tetragonal ScMgIr2 (space group P4/mmm) was studied in r2SCAN meta-GGA, where its plasma energy ħω_p equals 6.72 eV, its root-mean-square Fermi velocity equals 9.16 ×10⁵ m/s, its product of electrical resistivity ρ and carrier mean free path λ equals 10.2 ×10⁻¹⁶ Ω m², its smallest principal plasma frequency equals 6.66 eV, its maximum Drude plasma frequency equals 6.85 eV and its ρλ along the most favorable axis equals 10.2 ×10⁻¹⁶ Ω m².
Within r2SCAN meta-GGA, tetragonal Sc2CrRh5B2 (space group P4/mbm) is found to have an absorptive part of the interband relative permittivity at 3 eV of 14 and an absorptive part of the interband relative permittivity at 5 eV of 11.